Calculated properties

Formula	Symmetry	Method	Remark	Magnetic moment [μB per atom]
NaTcO(PO₄)	No. 15	HSE06 hybrid DFT	-	0.0
BaNd2ZnO5	I4/mcm	r2SCAN meta-GGA	4f moments left out	0.0